Simulation summary

When Er₂Ni₃In₅ [Cmc2₁] is calculated with r²SCAN, the V/N is 19 Å³/atom. When the Zr₂Ga₃(1 2 0) surface [Fdd2] is calculated with PBEsol, the work function is 4.3 eV. We ran r2SCAN+U on SrFe2O6 [P-31m] and found that its rigidity modulus is 50 GPa and its Young's modulus is 131 GPa. When Ca2CuGe [P21/m] is calculated with r²SCAN, the magnetization M is 0.0 μB per atom.